Computed values

Within HSE06+D3, Mg$_{2}$H$_{2}$O$_{3}$ [P$\bar{3}$m1] is found to have a computed band gap of 5.83 eV.